Compound  Space group  Case  Functional  Remark  Result
monoclinic HfO2  -  (C_O–N_O) defect complex, q = 0, S = 1/2, 4-fold and 3-fold coordinated O sites with mean Hf–O distances of 2.20 and 2.08 Å, approximate C1 symmetry  HSE06  this charge is never the stable one  sum of C atomic spin populations 0.59 electrons; sum of Hf atomic spin populations 0.12 electrons; sum of N atomic spin populations 0.16 electrons; sum of O atomic spin populations 0.14 electrons
zinc-blende GaAs  F-43m  K on Ga's site, charge -2, K relaxed off the site  PBEsol  from a small supercell, whose images affect the defect strongly; rough, as an atom is too loosely held to be harmonic  stretching constant k(K–As) for the nearest As among atoms neighboring K or its starting site 4.1 eV/Å²; K–As stretching force constant for the 2nd to 4th nearest As among the neighbors of K and of its initial site 3.4 eV/Å²
OH⁻ attack on Si(SiH3)3–F (molecular model of silicon after a halogen etch) in water with rupture of the Si–F bond  -  extra explicit waters: 3, etchant: 1 M, mechanism: associative  ωB97M-V/SMD//B3LYP-D4  this method missed its lab check; rough, as its top isn't a saddle  ΔG‡(25 °C, largest rise from reactants or any earlier minimum) 19.3 kJ mol⁻¹; log10(k_Eyring/s⁻¹) per bond at 25 °C with 1 mol/L etchant 9.4
gas-phase dissociation InMe(hfac)⁺ → In(hfac)⁺ + CH3  -  hfac: hexafluoroacetylacetonato  ωB97M-V//ωB97X-D3(BJ)  not checked against measurements  ΔE of dissociation at 0 K 2.93 eV